First-principles data

| Formula | Method | Remark | Result |
|---|---|---|---|
| the gas-phase reaction AlH2(CH3) → AlH + CH4 | PBE0-D3(BJ) | the same calculation in ωB97M-V missed its lab check on main-group barriers | activation enthalpy at 298 K (one step) 292.1 kJ/mol; activation entropy at 298 K and 1 bar (one step) -2 J/(mol K) |
| the gas-phase reaction Se(SiMe3)2 + H2O → Se(SiMe3)(OH) + SiHMe3 | PBE0-D3(BJ) | not checked against measurements; the barrier from the reactants' complex may be much higher | activation enthalpy at 298 K (one step, from separated reactants) 380.3 kJ/mol; activation entropy at 298 K and 1 bar (one step, from separated reactants) -125 J/(mol K) |
| gas-phase reaction Sn(tBu)(NMe2)3 + H2O → Sn(NMe2)3(OH) + isobutane | r²SCAN-D4//PBE0-D3(BJ) | not checked against measurements; the barrier from the reactants' complex may be much higher | activation enthalpy at 298 K (one step, from separated reactants) 125.2 kJ/mol |
| gas-phase reaction Ta(CH3O)5 → Ta(CH3O)3(HCHO) + CH3OH | r²SCAN-D4//PBE0-D3(BJ) | the same calculation in ωB97M-V missed its lab check on main-group barriers; the saddle lies below the separated products | activation enthalpy at 298 K (one step) 177.6 kJ/mol |